Formula, Symmetry, Method, Remark, Energy of mixing from CaAgP and CaAgAs in the P-62m structure [meV/atom]
Ag3As2Ca3P, P-62c, PBE0, doubtful: it includes the strain energy of another functional's geometry, 0.932